Simulation summary

Compound; Space group; Functional; Formation energy per atom [eV atom⁻¹]
Ag2CuSbTe4; I-42m; PBEsol; 0.0